Computed values

Compound	Space group	System	Functional	Remark	Result
trigonal palladium germanide (Pd2Ge)	P31m, no. 157	-	rev-vdW-DF2	-	DOS near EF (about ±0.4 eV) 0.239 states/eV per atom
trigonal HfPd3Te7Se	P3m1, no. 156	substitutional S impurity at the Te site (site 2 of 7), 1 out of 21	HSE06 hybrid DFT	-	DOS near EF (about ±0.4 eV) 0.334 states/eV per atom
trigonal intermetallic Ca2MgCu2	P-3m1, no. 164	substitutional Cd impurity at the Mg site, 1 out of 6	GAM	doubtful: it relaxed to a cell whose proportions differ from the given one's by over 8%	DOS near EF (about ±0.4 eV) 0.692 states/eV per atom
tetragonal Ca4La2As3O2	I4/mmm, no. 139	neutral O self-interstitial, periodic cell with 44 atoms	optB86b-vdW	doubtful	DOS near EF (about ±0.4 eV) 0.161 states/eV per atom
Na3LiPo4Se4S4	C222	-	HSE06 hybrid DFT	-	DOS near EF (about ±0.4 eV) 0.179 states/eV per atom
tetragonal barium copper aluminum silicide (BaCuAlSi2)	I-4m2, no. 119	substitutional Zn impurity at the Si site, 1 out of 10	HSE06 hybrid DFT	-	DOS near EF (about ±0.4 eV) 0.166 states/eV per atom
WCrB2	I41md	(110) surface, 6.4 Å film	r2SCAN meta-GGA	-	DOS near EF (about ±0.4 eV) 0.521 states/eV per atom
SrCa2Zn9	C2/m	Mg substituting for Zn (site 3 of 3), 1 in 27	HSE06 hybrid DFT	-	DOS near EF (about ±0.4 eV) 0.372 states/eV per atom
Sc4AuSeS2	P2/m	neutral Sc vacancy (next to 1 Au, 3 S and 2 Se), 32-atom cell	r2SCAN+SOC	-	DOS near EF (about ±0.4 eV) 0.525 states/eV per atom
tetragonal tantalum tungsten molybdenum silicide (TaW2Mo2Si10)	I4/mmm, no. 139	substitutional Sn impurity at the Si site (next to 5 Si, 1 Ta and 4 W), dopant: Sn, 10%	optB88-vdW	-	DOS near EF (about ±0.4 eV) 0.226 states/eV per atom
monoclinic molybdenum monoboride	C2/c, no. 15	-	optB86b-vdW	-	DOS near EF (about ±0.4 eV) 0.440 states/eV per atom
NiAs-type nickel polonide	-	neutral Po self-interstitial, periodic cell with 32 atoms	r2SCAN meta-GGA	-	DOS near EF (about ±0.4 eV) 0.642 states/eV per atom
hexagonal intermetallic Ru7Ni3	P-6m2, no. 187	substitutional Co impurity at the Ru site (site 2 of 4), dopant: Co, 4.76%	TASK	-	DOS near EF (about ±0.4 eV) 1.034 states/eV per atom; spin polarization near the Fermi level -29.40 %; net μ_spin per cell 9.57 Bohr magnetons; max. atomic spin moment ms 1.835 Bohr magnetons
GdFeO3-type lanthanum titanium trioxide	-	substitutional Mn impurity at the Ti site, 1 out of 8	vdW-DF-C09	doubtful: the cells may be in different spin or electronic states, so their differences needn't come from the stated change	DOS near EF (about ±0.4 eV) 0.431 states/eV per atom
Zr2Si	I4/mcm	-	HSE06 hybrid DFT	-	DOS near EF (about ±0.4 eV) 0.392 states/eV per atom
Pd2SnTe3Se3	Cm	neutral Pd-on-Se antisite (next to 3 Pd), 27-atom cell	r2SCAN meta-GGA	doubtful	DOS near EF (about ±0.4 eV) 0.413 states/eV per atom
Heusler NbCo2Al	Fm-3m, no. 225	substitutional Cd impurity at the Co site, dopant: Cd, 6.25%	GAM	-	DOS near EF (about ±0.4 eV) 0.429 states/eV per atom; spin polarization near the Fermi level 9.75 %; net μ_spin per cell 15.01 Bohr magnetons; max. atomic spin moment ms 1.257 Bohr magnetons
tetragonal intermetallic ZrIr2Pd	P4/mmm, no. 123	neutral vacant Pd site, periodic cell with 32 atoms	DFT (PBEsol)	-	DOS near EF (about ±0.4 eV) 0.732 states/eV per atom
cubic intermetallic Ti2Ni	Fd-3m, no. 227	substitutional Nb impurity at the Ti site (6-fold site), 1 out of 16	HSE06 hybrid DFT	-	DOS near EF (about ±0.4 eV) 0.565 states/eV per atom
cubic lanthanum antimonide (La3Sb)	Pm-3m, no. 221	neutral Sb self-interstitial, periodic cell with 32 atoms	r2SCAN+SOC	-	DOS near EF (about ±0.4 eV) 1.040 states/eV per atom
tetragonal erbium iridium silicide (ErIr2Si2)	I4/mmm, no. 139	-	r2SCAN meta-GGA	doubtful	DOS near EF (about ±0.4 eV) 0.626 states/eV per atom
CaRu2BGe2	P4/mmm	-	DFT (PBEsol)	-	DOS near EF (about ±0.4 eV) 0.366 states/eV per atom
rhombohedral hafnium titanium nitride (Hf3Ti4N7)	R-3m, no. 166	substitutional C impurity at the N site (site 1 of 4), dopant: C, 4.76%	r2SCAN+SOC	-	DOS near EF (about ±0.4 eV) 0.352 states/eV per atom
hexagonal hafnium zinc indium nitride (Hf4ZnInN2)	P-6m2, no. 187	neutral vacant Hf site (site 2 of 2), periodic cell with 32 atoms	r2SCAN+SOC	-	DOS near EF (about ±0.4 eV) 0.365 states/eV per atom
tetragonal intermetallic Ti6CuZn	P4/mmm, no. 123	-	DFT-LDA	-	DOS near EF (about ±0.4 eV) 1.384 states/eV per atom
triclinic intermetallic AuCuSn2	P1, no. 1	neutral Sn self-interstitial, periodic cell with 24 atoms	r2SCAN meta-GGA	-	DOS near EF (about ±0.4 eV) 0.353 states/eV per atom
orthorhombic calcium silver germanide (CaAgGe2)	Pnma, no. 62	substitutional Hf impurity at the Ca site, 1 out of 8	r2SCAN meta-GGA	-	DOS near EF (about ±0.4 eV) 0.232 states/eV per atom
monoclinic barium gold silicide (BaAu3Si)	P2_1/m, no. 11	substitutional Pb impurity at the Si site, 1 out of 6	N12	-	DOS near EF (about ±0.4 eV) 0.364 states/eV per atom
trigonal CaCu2AsSb	P3m1, no. 156	-	r2SCAN meta-GGA	-	DOS near EF (about ±0.4 eV) 0.460 states/eV per atom
LaCuO3	R-3c	Cd substituting for Cu, 25% Cd	HSE06 hybrid DFT	-	DOS near EF (about ±0.4 eV) 0.204 states/eV per atom
trigonal intermetallic Au3Ag7In2	P3m1, no. 156	-	MS1	-	DOS near EF (about ±0.4 eV) 0.319 states/eV per atom
β-tungsten	-	substitutional Ca impurity (12-fold site), 1 out of 32	HSE06 hybrid DFT	-	DOS near EF (about ±0.4 eV) 0.423 states/eV per atom